Computed values

With r2SCAN+rVV10, we obtain for double-layer NiBr2 (remark: this method failed a lab check: normal stiffness) a normal stiffness of 47.0 GPa/nm.